First-principles data

crystal	space group	system	method	specific surface energy [J m⁻²]
(11-20) BaZrP2 surface	R-3m, rhombohedral	9.8 Å thick layer	GGA-PBEsol	0.96